Simulation summary

1. CaCu5-type YCu5, r2SCAN-relaxed structure: r2SCAN with spin–orbit coupling + Boltzmann transport with a constant mean free path (remark: the same calculation in r2SCAN missed its lab check; so anisotropic that a polycrystal's value can lie far from the mean) apparent charge-carrier density from the modulus of the mean Hall constant at 295 K 3.70 ×10²² cm⁻³, Hall mobility μH at 295 K per nanometer of mean free path 1.74 cm² V⁻¹ s⁻¹
2. Mo2OsB2 in Pnnm, orthorhombic, geometry optimized at the r²SCAN level, axis convention c < a < b: PBEsol + Boltzmann transport with a constant mean free path (remark: the same calculation in r2SCAN missed its lab check) apparent charge-carrier density from the modulus of the mean Hall constant at 295 K 12.1 ×10²² cm⁻³, Hall mobility μH at 295 K per nanometer of mean free path 0.408 cm² V⁻¹ s⁻¹